DFT results

| crystal | symmetry | case | theory | remark | result |
|---|---|---|---|---|---|
| 3C-SiC | F-43m, cubic | As-for-C substitution (As_C), under the most favourable growth conditions for the dopant, Δμ_As = -0.09 eV and Δμ_C = -0.43 eV relative to the elemental phases | r2SCAN with HSE06 band edges | not converged with the cell's size; not checked against measurements | formation energy with Fermi level at valence band top (charge +1) 1.18 eV; formation energy with Fermi level in mid gap 2.29 eV |
| alpha-SnO | P4/nmm | interstitial Au, in the growth that favours it most, with chemical potentials relative to the elements of -0.32 eV for Au | r2SCAN+rVV10 with HSE06 band edges | an unsure finite-size correction; a lower state may be missing; not checked against measurements | formation energy with Fermi level at valence band top (charge +1) 2.19 eV; formation energy with Fermi level in mid gap 2.33 eV |
| CuAu-ordered AlGaAs2 | - | Be-for-Ga substitution (Be_Ga), ordered phase of the alloy, optimal growth conditions for incorporation, chemical potentials of -0.1 eV (Be) and -0.6 eV (Ga) relative to their elemental references | r2SCAN with HSE06 band edges | not checked against measurements | formation energy with Fermi level at valence band top (charge -1) 0.82 eV; formation energy with Fermi level in mid gap -0.11 eV |
| Al7InN8 | Cm, monoclinic | Ta-for-Al substitution (Ta_Al), at the 4b lattice site of an ordered alloy, with 4 nitrogen neighbours averaging 1.90 Å from the site, tantalum at a chemical potential of -3.05 eV and aluminum at -3.06 eV, taking the pure elements as zero | r2SCAN with HSE06 band edges | not checked against measurements | formation energy with Fermi level at valence band top (charge +2) -2.98 eV; formation energy with Fermi level at valence band top (charge +1) 0.24 eV; formation energy with Fermi level at valence band top (charge 0) 4.17 eV; formation energy with Fermi level at valence band top (charge -1) 8.79 eV; formation energy with Fermi level at valence band top (charge -2) 13.92 eV; formation energy with Fermi level in mid gap 1.55 eV |
| wurtzite ZnO | P63mc | interstitial Pt, in the growth that favours it most, with chemical potentials relative to the elements of 0 eV for Pt | r2SCAN with HSE06 band edges | a lower state may be missing; an unsure finite-size correction; not checked against measurements | formation energy with Fermi level at valence band top (charge +4) 1.01 eV; formation energy with Fermi level at valence band top (charge +3) 1.61 eV |
| 3R-MoS2 | R3m, rhombohedral | Cr-for-Mo substitution (Cr_Mo), under the most favourable growth conditions for the dopant, Δμ_Cr = -2.66 eV and Δμ_Mo = -2.97 eV relative to the elemental phases | r2SCAN+rVV10 with HSE06 band edges | not checked against measurements | formation energy with Fermi level at valence band top (charge 0) 0.84 eV; formation energy with Fermi level at valence band top (charge -1) 1.89 eV; formation energy with Fermi level at valence band top (charge -2) 3.47 eV; formation energy with Fermi level in mid gap 0.84 eV |
| GaInZnO4 | R3m, rhombohedral | Ca-for-In substitution (Ca_In), under the most favourable growth conditions for the dopant, Δμ_Ca = -5.47 eV and Δμ_In = -2.98 eV relative to the elemental phases | r2SCAN with HSE06 band edges + a polaron self-interaction correction | not checked against measurements | formation energy with Fermi level at valence band top (charge 0) 2.04 eV |
| α-Sb2Te3 | - | Cu-for-Sb substitution (Cu_Sb), under the most favourable growth conditions for the dopant, Δμ_Cu = -0.14 eV and Δμ_Sb = -0.33 eV relative to the elemental phases | r2SCAN+rVV10 with HSE06 band edges + a hydrogenic model with r2SCAN's band mass | an unsure finite-size correction; not checked against measurements | formation energy with Fermi level at valence band top (charge 0) 0.32 eV; formation energy with Fermi level at valence band top (charge -1) 0.32 eV |
| zinc-blende ZnSe | F-43m, cubic | Ti-for-Zn substitution (Ti_Zn), under the most favourable growth conditions for the dopant, Δμ_Ti = -0.95 eV and Δμ_Zn = -0.01 eV relative to the elemental phases | r2SCAN with HSE06 band edges | not checked against measurements | formation energy with Fermi level at valence band top (charge +2) -1.06 eV; formation energy with Fermi level at valence band top (charge +1) -0.40 eV; formation energy with Fermi level at valence band top (charge 0) 1.08 eV; formation energy with Fermi level in mid gap 0.81 eV |
| sinoite (Si2ON2) | - | Cd-for-Si substitution (Cd_Si), under the most favourable growth conditions for the dopant, Δμ_Cd = 0 eV and Δμ_Si = -1.69 eV relative to the elemental phases | r2SCAN with HSE06 band edges + a polaron self-interaction correction | not converged with the cell's size; not checked against measurements | formation energy with Fermi level at valence band top (charge -1) 8.83 eV |
| alpha-As2Te3 | C2/m, monoclinic | Mg-for-As substitution (Mg_As), 4i site, CN = 6 (Te), d_avg = 2.88 Å, optimal growth limit for incorporation, with μ_Mg − μ_Mg(elemental) = -2.12 eV and μ_As − μ_As(elemental) = 0 eV | r2SCAN+rVV10 with HSE06 band edges + a hydrogenic model with r2SCAN's band mass | not checked against measurements | formation energy with Fermi level at valence band top (charge 0) 0.75 eV |
| 2H-WS2 | - | Er-for-W substitution (Er_W), under the most favourable growth conditions for the dopant, Δμ_Er = -5.88 eV and Δμ_W = -2.68 eV relative to the elemental phases | r2SCAN+rVV10 with HSE06 band edges | an unsure finite-size correction; the guest's 4f shell is frozen; not checked against measurements | formation energy with Fermi level at valence band top (charge -3) 6.35 eV |
| bixbyite In2O3 | Ia-3 | Li on In's site, on the 24d site with 6 O neighbours at a mean 2.19 Å, in the growth that favours it most, with chemical potentials relative to the elements of -2.62 eV for Li and -2.98 eV for In | r2SCAN with HSE06 band edges + a polaron self-interaction correction | not checked against measurements | formation energy with Fermi level at valence band top (charge -1) 4.93 eV |
| B-Ta2O5 | C2/c, monoclinic | Au at an interstitial site (Au_i), optimal growth conditions for doping, Au at 0 eV on a chemical-potential scale where the pure element is 0 | r2SCAN with HSE06 band edges | a lower state may be missing; not checked against measurements | formation energy with Fermi level at valence band top (charge +3) -2.92 eV; formation energy with Fermi level at valence band top (charge +2) -0.92 eV; formation energy with Fermi level at valence band top (charge +1) 0.58 eV; formation energy with Fermi level in mid gap 2.95 eV |
| ZrHfO4 | P-1, triclinic | W at an interstitial site (W_i), ordered alloy, chemical potentials referenced to the elemental phases | HSE06 | a lower state may be missing; an unsure finite-size correction; a hybrid suits this metal reservoir poorly; not checked against measurements | formation energy with Fermi level at valence band top (charge +6) -9.54 eV |
| rutile SnO2 | P4_2/mnm, tetragonal | Zn at an interstitial site (Zn_i), optimal growth conditions for doping, Zn at -0.48 eV on a chemical-potential scale where the pure element is 0 | r2SCAN with HSE06 band edges + a hydrogenic model with r2SCAN's band mass | a lower state may be missing; not checked against measurements | formation energy with Fermi level at valence band top (charge +1) -0.73 eV; formation energy with Fermi level at valence band top (charge 0) 2.10 eV |
| Dy2O3 | Ia-3 | interstitial Ta, in the growth that favours it most, with chemical potentials relative to the elements of 0 eV for Ta | r2SCAN with HSE06 band edges | a lower state may be missing; the guest's 4f shell is frozen; not checked against measurements | formation energy with Fermi level at valence band top (charge +2) -2.36 eV; formation energy with Fermi level at valence band top (charge +1) 1.84 eV; formation energy with Fermi level at valence band top (charge 0) 6.36 eV; formation energy with Fermi level at valence band top (charge -1) 11.39 eV |
| zinc-blende GaAs | - | Mg-for-Ga substitution (Mg_Ga), under the most favourable growth conditions for the dopant, Δμ_Mg = -1.28 eV and Δμ_Ga = -0.85 eV relative to the elemental phases | r2SCAN with HSE06 band edges + a hydrogenic model with r2SCAN's band mass | not checked against measurements | formation energy with Fermi level at valence band top (charge 0) 1.07 eV |
| alpha-Si3N4 | P31c | Gd on Si's site, on the 6c site with 4 N neighbours at a mean 1.74 Å, in the growth that favours it most, with chemical potentials relative to the elements of -3.14 eV for Gd and -1.6 eV for Si | r2SCAN with HSE06 band edges | not converged with the cell's size; an unsure finite-size correction; the guest's 4f shell is frozen; not checked against measurements | formation energy with Fermi level at valence band top (charge +3) 3.86 eV |
| polar orthorhombic ZrO2 | - | P at an interstitial site (P_i), optimal growth conditions for doping, P at 0 eV on a chemical-potential scale where the pure element is 0 | r2SCAN with HSE06 band edges | a lower state may be missing; the guest may have taken a host atom's site; not checked against measurements | formation energy with Fermi level at valence band top (charge -3) 17.06 eV |
| 2H-MoSe2 | - | N-for-Se substitution (N_Se), under the most favourable growth conditions for the dopant, Δμ_N = -1.03 eV and Δμ_Se = -1.02 eV relative to the elemental phases | r2SCAN+rVV10 with HSE06 band edges | not checked against measurements | formation energy with Fermi level at valence band top (charge 0) 1.75 eV; formation energy with Fermi level at valence band top (charge -1) 2.02 eV; formation energy with Fermi level in mid gap 1.32 eV |
| Al7ScN8 | Cm, monoclinic | Ta at an interstitial site (Ta_i), alloy with ordered site occupancies, growth conditions best suited to forming the defect, μ_Ta − μ_Ta(elemental) = -0.43 eV | r2SCAN with HSE06 band edges | a lower state may be missing; an unsure finite-size correction; the host itself is unstable; the chemical potentials are unsure; not checked against measurements | formation energy with Fermi level at valence band top (charge +5) -3.66 eV |
| C | Fd-3m, cubic | Au substitutional (Au_C), Δμi = 0 for all elements, relative to the elemental phases | HSE06 | not checked against measurements | formation energy with Fermi level at valence band top (charge -2) 23.64 eV |
| Cu2O | Pn-3m, cubic | C-for-Cu substitution (C_Cu), at chemical potentials of 0 eV (C) and 0 eV (Cu) with respect to the elemental reference phases | r2SCAN with HSE06 band edges + a hydrogenic model with r2SCAN's band mass | not checked against measurements | formation energy with Fermi level at valence band top (charge 0) 4.56 eV |
| trigonal Te | P3_121, trigonal | N at an interstitial site (N_i), optimal growth conditions for doping, N at -1.03 eV on a chemical-potential scale where the pure element is 0 | r2SCAN+rVV10 with HSE06 band edges | an unsure finite-size correction; a lower state may be missing; not checked against measurements | formation energy with Fermi level at valence band top (charge +1) 3.92 eV; formation energy with Fermi level at valence band top (charge 0) 4.05 eV; formation energy with Fermi level at valence band top (charge -1) 4.27 eV; formation energy with Fermi level at valence band top (charge -2) 5.60 eV; formation energy with Fermi level at valence band top (charge -3) 6.17 eV; formation energy with Fermi level in mid gap 3.96 eV |
| ceria (CeO2) | Fm-3m, cubic | F at an interstitial site (F_i), at Δμ(F) = 0 eV vs. the element | r2SCAN with HSE06 band edges | a lower state may be missing; not checked against measurements | formation energy with Fermi level at valence band top (charge -1) 0.47 eV; formation energy with Fermi level in mid gap -1.35 eV |
| ferroelectric NbLiO3 | R3c, rhombohedral | W at an interstitial site (W_i), optimal growth conditions for doping, W at 0 eV on a chemical-potential scale where the pure element is 0 | r2SCAN with HSE06 band edges | a lower state may be missing; the guest may have taken a host atom's site; not checked against measurements | formation energy with Fermi level at valence band top (charge +2) -4.93 eV |
| GeSi3 | P-4m2 | Zr on Si's site, an ordered alloy, on the 2g site with 2 Si + 2 Ge neighbours at a mean 2.38 Å, in the growth that favours it most, with chemical potentials relative to the elements of -1.99 eV for Zr and 0 eV for Si | r2SCAN with HSE06 band edges | not converged with the cell's size; not checked against measurements | formation energy with Fermi level at valence band top (charge -1) 5.05 eV |
| rhombohedral Bi2Te3 | R-3m | interstitial Al, in the growth that favours it most, with chemical potentials relative to the elements of -0.74 eV for Al | r2SCAN+rVV10 with HSE06 band edges + a hydrogenic model with r2SCAN's band mass | a lower state may be missing; not checked against measurements | formation energy with Fermi level at valence band top (charge 0) 1.42 eV |
| Al7BN8 | Cm, monoclinic | Na at an interstitial site (Na_i), alloy with ordered site occupancies, growth conditions best suited to forming the defect, μ_Na − μ_Na(elemental) = 0 eV | r2SCAN with HSE06 band edges | a lower state may be missing; not checked against measurements | formation energy with Fermi level at valence band top (charge +1) 0.30 eV; formation energy with Fermi level at valence band top (charge 0) 4.54 eV; formation energy with Fermi level in mid gap 2.85 eV |
| diamond cubic Si | Fd-3m, cubic | Cr substitutional (Cr_Si), under the most favourable growth conditions for the dopant, Δμ_Cr = -0.79 eV and Δμ_Si = 0 eV relative to the elemental phases | r2SCAN with HSE06 band edges | not checked against measurements | formation energy with Fermi level at valence band top (charge 0) 3.17 eV; formation energy with Fermi level at valence band top (charge -1) 4.24 eV; formation energy with Fermi level in mid gap 3.17 eV |
| h-BN | P63/mmc | interstitial P, in the growth that favours it most, with chemical potentials relative to the elements of 0 eV for P | r2SCAN+rVV10 with HSE06 band edges | a lower state may be missing; not checked against measurements | formation energy with Fermi level at valence band top (charge +1) 3.61 eV; formation energy with Fermi level at valence band top (charge 0) 5.53 eV; formation energy with Fermi level at valence band top (charge -1) 8.43 eV; formation energy with Fermi level at valence band top (charge -2) 13.38 eV; formation energy with Fermi level in mid gap 5.53 eV |